Computed values

RPBE run on Nb (Im-3m), jump of one solute Pt atom into a neighboring Nb vacancy, 2.86 Å jump with fractional vector 0.5, 0.5, 0.5 (remark: not checked against measurements) finished: migration energy Em = 1.24 eV
transition-state theory on optB88-vdW//r2SCAN+rVV10 run on amorphous HfO2 film surface with an areal OH density of 6.7/nm², 1-hexyne adsorbed, 1.19 nm² surface unit cell, gas-phase pressure of 10 Pa (remark: not checked against measurements; one patch of a glass that a learned potential made) finished: log10(θ) at adsorption-desorption equilibrium for the intact molecule, 250 °C, reactions ignored = -3.3
r²SCAN run on interstitial O at the asymmetric 48.9° grain boundary (1 -4 0)/(-10 -2 7) (Σ51) in bcc Mo, site ranked 36 of 121 from the most stable by a learned potential, 0.81 solute atoms per nm² finished: minimum O-Mo internuclear distance = 2.11 Å, q_Bader(O solute) = -1.23 e, volume of the O solute's Voronoi cell = 11.8 Å³
ωB97M-V//ωB97X-D3(BJ) run on the gas-phase dissociation ScCl3⁻ → ScCl2⁻ + Cl (remark: not checked against measurements) finished: dissociation energy D_0 = 5.45 eV
HSE06-D3(BJ)//r2SCAN+rVV10 run on α-AlF3(01-12) with one added AlF3 unit, reaction Al(PMe3)* + PMe3(g) → Al(PMe3)2* at the added Al atom (originally bonded to 5 F), 1.92 nm² cell (remark: not checked against measurements; a state may be metastable) finished: reaction energy of ligand uptake = -1.54 eV
ωB97X-D3(BJ) run on gaseous MgBr2⁻, doublet, anion of: magnesium dibromide finished: net atomic charge of magnesium in the Hirshfeld scheme = 0.01 e, Hirshfeld net atomic charge on each bromine = -0.51 e, Hirshfeld spin on Mg = 0.86, Hirshfeld Nα − Nβ for each Br atom = 0.07
B2GP-PLYP-D3(BJ)//ωB97X-D3(BJ) run on gaseous SiClBr2, name: dibromochlorosilyl radical finished: adiabatic ionization energy (AIE) = 7.65 eV
LC-ωPBE-D3(BJ)/SMD//B3LYP-D4 run on aqueous Ti–N bond cleavage by H2O2 (O–O bond intact) in the Ti(OH)3-NHTi(OH)3 cluster model of an oxidized titanium nitride surface, 3 additional explicit water molecules, 1 M etchant, pathway in which the metal first binds the incoming group (remark: this method missed its lab check; in ωB97M-V/SMD it lies below a neighboring minimum, so is no barrier from that side; includes the metal's uptake of water; the metal may hold too few waters; forms with a further bridge, which can be much lower, were left out) finished: third transition-state free energy at 25 °C for titanium–oxygen bond formation with hydrogen transfer, referenced to infinitely separated reactants = -19.5 kJ mol⁻¹